compound  symmetry  case  method  remark  result
alpha-Al$_2$O$_3$  -  Zn$_{Al}$–H$_{i}$ center, charge -1, spin 1/2, about C3 symmetry, nucleus: Al with 6 O at 1.86 to 1.98 Å, 2.79 Å from the atom with the most spin, mean of 6 alike  r2SCAN on HSE06 geometries  this charge is never the stable one; the isotropic part lacks core polarization  isotropic ²⁷Al hyperfine coupling a -3.10 MHz; axial ²⁷Al hyperfine coupling b (A∥ = a + 2b) 0.64 MHz
BN  F$\bar{4}$3m  substitutional Ni on the B site at a perfect screw dislocation, Burgers vector 1/2⟨110⟩, line along ⟨110⟩, lowest-energy core found, one defect per 10.2 Å of dislocation line  HSE06 on r2SCAN geometries  the same calculation in r2SCAN missed its lab check in Si  binding energy to the dislocation (positive if they attract, charge -1) 2.05 eV; binding energy to the dislocation (positive if they attract, charge 0) 1.80 eV
Si$_{0.5}$Ge$_{0.5}$(100)-2×1 with one Cl saturating the dangling bond of each dimer atom  -  etch step (*Ge)GeCl3 + Cl2(g) → *GeCl + GeCl4(g) (Cl2 breaking the last Ge-Ge back bond; once the site has reacted with 2 Cl2), Ge center with initial d(Ge–Cl) = 2.17, 2.17, 2.19 Å and d(Ge–Ge) = 2.57 Å, breaking the 2.57 Å bond, cell area 1.22 nm²  HSE06-D3(BJ)//r2SCAN+rVV10  includes the strain of a crowded layer; its k-points omit Γ, so the gap may be too wide; one random arrangement of the alloy  calculated gap of the thin slab with its surface states (before the step) 2.01 eV; highest occupied level of the slab (before the step, relative to vacuum) -6.84 eV; lowest unoccupied level of the slab (before the step, relative to vacuum) -4.83 eV
*SiF$_4$ → *SiF$_3$ + *F on Mo$_5$Si$_3$(110) (Si-terminated)  -  -  RPBE//rev-vdW-DF2  -  activation barrier from the adsorbed reactant 1.07 eV; energy of the transition state relative to the gas-phase reactant 1.17 eV
the gas-phase ligand exchange Al(C2H5)2F + Zn(C2H5)2 → Al(C2H5)3 + Zn(C2H5)F  -  -  ωB97M-V//ωB97X-D3(BJ)  not checked against measurements  reaction enthalpy at 298 K 86.1 kJ/mol; Gibbs energy of reaction at 100 °C and 1 bar 91.1 kJ/mol; Gibbs energy of reaction at 200 °C and 1 bar 92.4 kJ/mol; Gibbs energy of reaction at 300 °C and 1 bar 93.6 kJ/mol; Gibbs energy of reaction at 400 °C and 1 bar 94.8 kJ/mol
SiCO glass without hydrogen (carbon content 9 at.%, represented by Si$_{42}$C$_{10}$O$_{64}$)  -  reaction Si-C + CH3OH → Si-OCH3 + H-C of one molecule with one Si-C bond, for a representative 1.92 Å bond between the Si under attack (bound to 2 O, 2 C) and the leaving-group C (bound to 4 Si, at 100°, 110° and 113° to the bond)  rev-vdW-DF2 on r2SCAN+rVV10 geometries  not checked against measurements; the glass is a bond-switching model  energy of the molecule beside the bond before it reacts (relative to the free gas and the empty glass) -0.56 eV
Sb$_2$Te$_3$  -  knocked-on tellurium atom, Bi2Te3-type, 6 Sb nearest neighbours, 140 atoms, 0 K, lattice fixed at r2SCAN+rVV10, PKA launched about 3° off [11$\bar{2}$0], 45° away from a bonded neighbour, passing 0.2 Å from the Te atom lying 4.3 Å ahead, one run with an 22.6 eV PKA  r²SCAN  not checked against measurements  potential energy over the perfect crystal's (at the trajectory's highest frame) 14.66 eV
amorphous In-Ga-Zn oxide (In:Ga:Zn = 2:3:1)  -  O atom (bonded to 1 In, 2 Ga and 1 Zn; 3.69 Å from the defect) at an O vacancy holding two H (charge +2; as one H on metal and a hydroxyl; the missing O was bonded to 2 In and 1 Ga; nearest metals Ga at 1.8 Å, In at 2.1 Å, In at 2.5 Å, Ga at 2.9 Å and Zn at 3.1 Å)  r²SCAN  such values missed their lab check; a learned potential made the glass  quadrupole coupling C_Q of ¹⁷O -1.38 MHz; field-gradient asymmetry η 0.49
bare AlN(10-10)  -  etch step SF4(g) → 2 F (each on 1 Al) + SF2 (on 1 N), with the surface's Al-N formed, and Al-N parted (SF4 breaking its S-F bond), 0.93 nm² cell  RPBE//r2SCAN+rVV10  not checked against measurements; crowded by its periodic images  reaction energy (from the separated reactants to the product) -4.77 eV
reaction Ir(C2H4)2(acac)* → Ir(C2H4)2* + acac* on Ir(111) precovered with 15.5 Zn per nm²  -  1.61 nm² cell, acac: acetylacetonate  harmonic transition-state theory on rev-vdW-DF2  this method missed its lab check on clean surfaces' barriers; the barrier may be far too high, as the path may not begin at the reactant's lowest pose; the saddle is mainly another motion than the bond's breaking; may be too fast, as any rise to the separated fragments isn't counted  log10 of the forward rate constant in s⁻¹ (200 °C) 6.2; log10 of the forward rate constant in s⁻¹ (300 °C) 7.2; log10 of the forward rate constant in s⁻¹ (400 °C) 8.0; log10 of the reaction probability per collision from the gas (300 °C) -4.2
transfer of one oxygen atom from HCOOH* to the surface, leaving CHOH*, on Rh(111) initially covered with 1.3 Cp rings/nm²  -  in-plane cell area 1.57 nm²  rev-vdW-DF2  this method missed its lab check on clean surfaces' barriers; any barrier to entering the layer is left out  energy of the transition state relative to the gas-phase reactant 0.24 eV
the transition state of the gas-phase protolysis Ti(N(CH3)2)2Cl2 + HCl → Ti(N(CH3)2)Cl3 + HN(CH3)2  -  singlet path  ωB97X-D3(BJ)  -  Ti-N distance (breaking bond) 1.95 Å; Ti-N Mayer bond order (breaking bond) 0.84; H-Cl distance (breaking bond) 1.50 Å; H-Cl Mayer bond order (breaking bond) 0.66; Ti-Cl distance (forming bond) 3.62 Å; Ti-Cl Mayer bond order (forming bond) 0.13
low-density a-InGaZnO$_4$ (ρ = 4.75 g/cm³)  -  Ga atom (neighbours O at 1.84, 1.87 and 1.88 Å; H at 1.61 Å; nearest metal Zn at 3.18 Å; 1.61 Å from the defect) at an O vacancy holding two H (charge 0; as two H on metals; the missing O was bonded to 2 In, 1 Ga and 1 Zn; nearest metals In at 2.0 Å, Ga at 2.3 Å, Zn at 2.6 Å, In at 2.6 Å and Zn at 3.5 Å)  r2SCAN ΔSCF  not checked against measurements; a learned potential made the glass; includes a lasting rearrangement of the glass  core-level Ga 2p binding-energy shift (relative to its element's mean in the defect-free film) 0.18 eV
ordered Mg$_{0.75}$Cd$_{0.25}$Te  P$\bar{4}$3m  Be$_{Mg}$ center, alloy with ordered site occupancies  DD-RSH-CAM  a charge may not be stable; a further charge may be stable  highest stable charge 2 e; lowest stable charge 0.00 e
OH-terminated α-cristobalite SiO$_2$(101) with 4.9 single Si-OH groups per nm²  -  band of the symmetric C-H stretch of CH3 bonded to Si (3 modes per cell) at the reacting site before the step O-SiMe3* + [AlMe2(OiPr)]2 → O-Al2Me3(OiPr)2* + SiMe4 (earlier: SiMe3(NMe2) binds at O-H and loses NMe2 as HNMe2), in-plane cell area of 1.6 nm²  r2SCAN+rVV10  such values missed their lab check in r2SCAN+rVV10  harmonic wavenumber (intensity-weighted mean) 3008 cm-1; anharmonic wavenumber (Morse estimate) 2882 cm-1; harmonic wavenumber with D in place of H 2162 cm-1
amorphous HfO2 with 6.7 OH per nm²  -  surface Hf atom (bonded to 6 O, and to Cl of the adsorbate; 1.4 Å below the adsorbate-free surface's top heavy atom) beside intact adsorbed SiMe2Cl2, coverage 0.84 per nm²  PBEsol ΔSCF on r2SCAN+rVV10 geometries  its lab check passed, but had no case like this; one small patch, and a learned potential made the glass; its calibration, in a metal, may not carry over; at best metastable, as a reacted form is lower; a bond of the surface opens; less sure for a transition metal in a compound  core-level Hf 4f7/2 binding energy (from the vacuum level of the adsorbate-free surface, calibrated to one measured line) 20.83 eV
pre-reaction complex of the gas-phase ligand exchange Pt(CH$_3$)Cl(CO)$_2$ + Al(CH$_3$)$_3$ → Pt(CH$_3$)$_2$(CO)$_2$ + Al(CH$_3$)$_2$Cl  -  multiplicity: singlet  PBE0-D3(BJ)//ωB97X-D3(BJ)  not checked against measurements  enthalpy at 298 K relative to the separated reactants -51.7 kJ/mol
ferroelectric LiTaO$_3$  -  Fe$_{Ta}$ center  HSE  a further charge may be stable; this method missed its lab check  lowest stable charge -3 e
gaseous NiF(acac)  -  name: (acetylacetonato)fluoronickel  binary-encounter-Bethe (BEB) theory on G0W0 levels//ωB97X-D3(BJ)  not checked against measurements  peak total electron-impact ionization cross section 19.0 Å²; electron energy at the peak of the ionization cross section 94 eV
gas-phase reaction CaMe2 → CaMe + Me  -  -  a collision-limit estimate on PBE0-D3(BJ)  not checked against measurements  log10 of an upper bound on the high-pressure rate constant in s⁻¹ (200 °C) -6.0; log10 of an upper bound on the high-pressure rate constant in s⁻¹ (300 °C) -2.2; log10 of an upper bound on the high-pressure rate constant in s⁻¹ (400 °C) 0.5
Co(CO)$_3$(NO)* → Co(CO)$_3$* + NO* on Al/Co-terminated CoAl(110) with 17.6 Co/nm² preadsorbed  -  in-plane cell area 0.91 nm²  harmonic transition-state theory on r2SCAN+rVV10//rev-vdW-DF2  the same calculation in rev-vdW-DF2 missed its lab check on clean surfaces' barriers; the energy of spin polarization is rev-vdW-DF2's; it may split as it lands; no saddle was found on the path; the slab's lower magnetic state isn't used; may be too fast, as any rise to the separated fragments isn't counted  log10 of the forward rate constant in s⁻¹ (200 °C) 6.8; log10 of the forward rate constant in s⁻¹ (300 °C) 8.2; log10 of the forward rate constant in s⁻¹ (400 °C) 9.1
a Ga dangling bond (backed by three N) with added NH2 near the interface of HfO2 on GaN(0001)  -  0.7 Å into the GaN from interface 1, the Ga face, (0001), of GaN against HfO2  r²SCAN  one site in one model; the site was built around H, so may be tight; a lower structure may be missing; the passivant also bonds to other atoms; its depth differs with its charge; not checked against measurements  passivation reaction energy (negative if exothermic) exchanging atoms with N2 molecules and H2 molecules (Fermi level at mid-gap of GaN) -1.76 eV; passivation reaction energy (negative if exothermic) from NH3, releasing 1/2 H2 (Fermi level at mid-gap of GaN) -0.77 eV
monoclinic ZrO2  P21/c  As on O's site, threefold O site, charge +5, As relaxed off the site, like an interstitial beside a vacancy, no free-carrier scattering, 1e20 defects/cm³, axes a < b < c  PBEsol (partly with r2SCAN force constants) + T-matrix and Boltzmann transport  the same calculation in r2SCAN missed its lab check on dopants that give free carriers; the defect's scattering is probably a little low; the host's anharmonic force constants fit less well than usual  lattice thermal conductivity at 300 K (along a) 6.89 W/(m K); lattice thermal conductivity at 300 K (along b) 7.74 W/(m K); lattice thermal conductivity at 300 K (perpendicular to a and b) 6.17 W/(m K)
gaseous Pd(OH)(Me-amd)  -  name: (N,N'-dimethylacetamidinato)(hydroxo)palladium  binary-encounter-Bethe (BEB) theory on G0W0 levels//ωB97X-D3(BJ)  not checked against measurements  electron-impact ionization rate coefficient (Maxwellian electrons, kT = 2 eV) 9.9e-16 m³/s; electron-impact ionization rate coefficient (Maxwellian electrons, kT = 3 eV) 6.5e-15 m³/s; electron-impact ionization rate coefficient (Maxwellian electrons, kT = 5 eV) 3.7e-14 m³/s; electron-impact ionization rate coefficient (Maxwellian electrons, kT = 10 eV) 1.8e-13 m³/s
bare hexagonal La2O3(0001)  -  surface O atom (bonded to N of the adsorbate; 2.7 Å above the adsorbate-free surface's top heavy atom) beside reacted NF3 (split into NO (with O from the slab, on La and O) and 3 × F (on La)), coverage 0.83 per nm²  HSE06 ΔSCF on r2SCAN+rVV10 geometries  its lab check passed, but had no case like this; the substrate's O line converged slowly; other products may be lower; a little less sure, as it converged slowly  core-level O 1s binding-energy shift (relative to the substrate's own line) 4.72 eV
amorphous In-Zn oxide (In:Zn = 5:1)  -  O atom (bonded to 3 In and 1 Zn; 3.72 Å from the defect) at an O vacancy with one H 2.1 Å away (charge -1; as H on metal; the missing O was bonded to 3 In; the metals nearest to the vacant site are In at 1.7 Å, In at 1.8 Å, In at 2.2 Å, In at 3.6 Å and In at 3.9 Å)  LAK on r2SCAN geometries  such values missed their lab check; a learned potential made the glass; the structure isn't a minimum in HSE06; metals trap two of the electrons, and in HSE06 such forms are almost never as stable as charge +1; the sign means little, as η is near 1  quadrupole coupling C_Q of ¹⁷O -1.88 MHz
perovskite SrZrO$_3$:La,Li (1 La_Sr + 1 Li_Sr per 8 f.u.)  -  lowest-energy configuration found, zero stress, space group Pm, pseudocubic axes a ≤ b ≤ c, single-domain response at 0 K and constant strain  r2SCAN+rVV10 with PBEsol's Born charges and ε∞  this method missed its lab check; the cell is polar, so this may be a frozen ferroelectric's response  mean static permittivity 32.8; static permittivity along a 36.7; static permittivity along b 31.4; static permittivity along c 30.2
ZrSiO4  I41/amd  N migration by the vacancy mechanism, path: the lowest for long-range travel, on O's site, paired with a vacancy of O, charge -1  r²SCAN  a rival form or path lies close; not checked against measurements  migration barrier at a hydrostatic volume change of -1.5% 3.934 eV; migration barrier at a hydrostatic volume change of +1.5% 3.532 eV; migration barrier at -2% biaxial strain in the (001) plane 3.931 eV; migration barrier at +2% biaxial strain in the (001) plane 3.525 eV; migration barrier at -1% strain under uniaxial stress along [100] in the most favourable orientation 3.783 eV; migration barrier at +1% strain under uniaxial stress along [100] in the most favourable orientation 3.672 eV
decomposition of HfNBr$_3$* into HfBr$_3$* and N* over Hf/N-terminated HfN(100)  -  -  optB88-vdW//rev-vdW-DF2  the same calculation in rev-vdW-DF2 missed its lab check; no saddle, and the path may rise further  energy of the proposed path's top above the adsorbed reactant 2.90 eV
gaseous TeMePh⁻  -  doublet, in loosely held pieces, anion of: methyl(phenyl)tellurium  ωB97X-D3(BJ)  the ion is at best metastable  shortest Te-C distance 2.103 Å
polar orthorhombic Hf$_{0.5}$Zr$_{0.5}$O$_2$ (space group Pca2₁)  -  (011) layer under equibiaxial strain of +1%, one Hf$_{16}$Zr$_{16}$O$_{64}$ special quasi-random cell, domain-wall-free switching with interchange of spacer and polar sublayers  HSE06 on r2SCAN+rVV10 geometries  not checked against measurements  switching barrier 63.2 meV per formula unit
gaseous BH2(NiPr2)  -  name: (diisopropylamino)borane  binary-encounter-Bethe (BEB) theory on Hartree-Fock orbitals with an ωB97M-V threshold  this method missed its lab check  peak total electron-impact ionization cross section 20.0 Å²